GGA-PBEsol predicts that an adsorbed zinc cluster of 2 atoms on clean RuO2(110) (minimum-energy surface-parallel geometry) (remark: the slab's magnetism may be an artefact) has a shortest Zn-Zn internuclear distance in the cluster of 2.50 Å, a closest contact with a surface O atom of 1.86 Å, a qB(cluster) of 1.34 e, a net Hirshfeld spin moment of the cluster of 0.0 Bohr magnetons and an energy to detach the cluster from the support with its shape held frozen (positive if bound) of 3.56 eV.
r2SCAN+rVV10 predicts that Zn_4 on ML 1T-SnS2 (energetically best mounded or standing shape) has a shortest Zn-Zn internuclear distance in the cluster of 2.38 Å, a closest contact with a surface S atom of 2.41 Å, a qB(cluster) of 1.32 e, a net Hirshfeld spin moment of the cluster of 0.0 Bohr magnetons and an energy to detach the cluster from the support with its shape held frozen (positive if bound) of 3.47 eV.